VASP (PBE) predicts that the Y3Si5–Si junction (Sn fraction 3/3 in atomic layer 1, doping density N = 3 × 10²⁰ cm⁻³) has a Fermi level's depth in the slab's own bands of 0.0098 eV, a log10 of the n-type contact resistivity of -9.40 Ω cm² and a log10 of the p-type contact resistivity of -8.37 Ω cm².
PBE activation and segregation energies in a Korhonen-type stress, solute and void model predicts that a polycrystal of Cu + 0.105% Zr with 120 nm grains separated by Σ5(310) boundaries has a log10 of the lifetime in hours of 6.39.
r2SCAN gives MgZn2-type HfAl2 a density of 7.53 g/cm³, an energy above competing phases of -50 meV/atom, a cohesive energy of 5.03 eV/atom and a states at Fermi level of 0.28 per eV per atom. Experimentally, it has a density of 7.532 g/cm³ (X-ray).
r²SCAN+rVV10 gives K2PtCl6-type Tl2ZrCl6 an electron effective mass of 2.18 electron masses.
G0W0@r²SCAN, before the exciton predicts that trigonal SrBi2O6 (strontium bismuth oxide) [P-31m] has a calculated band gap by G0W0, before the exciton of 3.13 eV.
r²SCAN+rVV10 gives tetragonal YSbS [I4/mmm] a formation energy of -1.62 eV per atom.
r2SCAN predicts that orthorhombic TbCoGe2 (terbium cobalt germanide) [Cmcm] (remark: 4f moments left out) has a magnetic moment of 0.00 μB per atom.
r²SCAN+D4 gives rhombohedral AlSe (aluminum selenide) [R3m] a formation energy of -0.82 eV per atom.